Q: What does HSE06 on r2SCAN geometries give for an O atom (neighbours Ga at 1.84 Å (which has 4 O), Ga at 2.00 Å (4 O), In at 2.21 Å (5 O); 2.5 Å from the defect) at an O vacancy (charge +1; the missing O was bonded to 1 In and 2 Ga; nearest metals Ga at 1.5 Å, Ga at 1.7 Å, In at 2.4 Å, In at 3.4 Å and In at 3.7 Å) in InGaZnO4 (amorphous, quench rate = 270 K/ps) (remark: a learned potential made the glass; this form is never the stable one in HSE06)?
A: The s contribution to the local spin moment in the PAW sphere is 0.015 electrons and the p-projected spin density integrated over the atomic PAW sphere is 0.079 electrons.

Q: What does HSE06 on r2SCAN geometries give for an O atom (neighbours Ga at 1.85 Å (which has 4 O), Zn at 1.98 Å (4 O), Zn at 2.05 Å (5 O); H at 2.24 Å; 2.24 Å from the defect) at interstitial H (charge 0; as H on metal; nearest metals Zn at 1.7 Å, Zn at 1.9 Å, Ga at 3.1 Å, Zn at 3.4 Å and Ga at 3.6 Å) in amorphous Ga-Zn-O with Ga:Zn = 1:1 (remark: a learned potential made the glass; the structure isn't a minimum in HSE06; this form is never the stable one in HSE06)?
A: The s contribution to the local spin moment in the PAW sphere is 0.008 electrons and the p-projected spin density integrated over the atomic PAW sphere is 0.200 electrons.